TASK run on interstitial H near the interface of SiO2 on relaxed Si0.25Ge0.75(001), 0.4 Å inside the Si0.25Ge0.75 from interface no. 1, bonded to 2 Si for the +1 charge state, to 1 Si for the -1 charge state (remark: one site in one model; shallow levels aren't counted; its rebonding leaves an atom further out short of a bond) finished: stable charge with the Fermi level at the VBM of Si0.25Ge0.75 = 1 e, stable charge with the Fermi level at the CBM of Si0.25Ge0.75 = -1 e